First-principles data

According to transition-state theory on RPBE//r2SCAN+rVV10, the etch step (*Ge)3GeF + NH3(g) → (*Ge)3Ge(NH2) + HF(g) (NH3 replacing F) on mono-F-terminated Ge(111), one F per top-layer Ge (in-plane supercell area: 1.25 nm2) (remark: r2SCAN+rVV10 missed its lab check on barriers; the products lie above the transition state; the saddle may be that of another motion) has a log10 of the reaction rate per free site (s⁻¹) from the gas at 1 Torr and 250 °C of -1.1, a log10 of the reaction rate per free site (s⁻¹) from the gas at 1 Torr and 600 °C of 0.1 and a log10 of the unimolecular rate constant in s⁻¹ at 25 °C, intermediate to transition state of 5.8.

At the transition-state theory on r2SCAN+rVV10 level, the reaction H2 → H* + H* (dissociative adsorption) on clean α-quartz SiO₂(0001) with its dangling bonds closed by Si-O-Si linkages (computational cell spanning 1.44 nm^2) (remark: this method missed its lab check on barriers; another bond may react more easily; may be largely strain) shows a log10 of the reaction rate per free site (s⁻¹) from the gas phase at 1 Torr and 100 °C of -42.1, a log10 of the reaction rate per free site (s⁻¹) from the gas phase at 1 Torr and 200 °C of -32.3, a log10 of the reaction rate per free site (s⁻¹) from the gas phase at 1 Torr and 300 °C of -26.0 and a log10 of the reaction rate per free site (s⁻¹) from the gas phase at 1 Torr and 400 °C of -21.5.

According to transition-state theory on rev-vdW-DF2//r2SCAN+rVV10, the reaction GeH3SiH3(g) → GeH2SiH3* + H* (dissociative adsorption) at the two atoms of one dimer (bare Si and bare Si) on otherwise passivated Si(001)-(2×1):H surface (computational cell spanning 2.36 nm^2) (remark: r2SCAN+rVV10 missed its lab check on barriers) has a log10 of the reaction rate per free site (s⁻¹) from the gas phase at 1 Torr and 400 °C of 3.0, a log10 of the reaction rate per free site (s⁻¹) from the gas phase at 1 Torr and 600 °C of 2.7, a log10 of the reaction rate per free site (s⁻¹) from the gas phase at 1 Torr and 800 °C of 2.5, a log10 of the reaction rate per free site (s⁻¹) from the gas phase at 1 Torr and 1000 °C of 2.5, a log10 of the first-order rate constant in s⁻¹ for barrier crossing from the adsorbed state at 400 °C of 10.7 and a log10 of the first-order rate constant in s⁻¹ for barrier crossing from the adsorbed state at 600 °C of 11.1.

At the transition-state theory on HSE06-D3(BJ)//r2SCAN+rVV10 with a ωB97M-V cluster correction level, the etch step (*N)3Si(NH2) + HCl(g) → (*N)3SiCl + NH3(g) (HCl replacing NH2) on Si₃N₄ (amorphous, surface NH₂: 4.3 nm⁻², surface NH: 4.3 nm⁻²) (Si site with initial Si-N bond lengths of 1.72, 1.75, 1.77 and 1.77 Å, cleavage of the 1.72 Å bond, 1.16 nm² surface cell) (remark: r2SCAN+rVV10 missed its lab check on barriers; a higher saddle may lie on the way; its edge-sharing tetrahedra may be unusually reactive; one patch of a glass that a learned potential made; one site of one small amorphous model; the saddle covers only a later part of the step; the surface is metastable, as it has a lower form) shows a log10 of the reaction rate per free site in s⁻¹ from the gas phase at 1 Torr and 600 °C of -1.2, a base-10 logarithm of the first-order rate constant in s⁻¹ for reaction of the adsorbed reactant at 25 °C of -17.2, a base-10 logarithm of the first-order rate constant in s⁻¹ for reaction of the adsorbed reactant at 250 °C of -4.1 and a base-10 logarithm of the first-order rate constant in s⁻¹ for reaction of the adsorbed reactant at 600 °C of 3.0.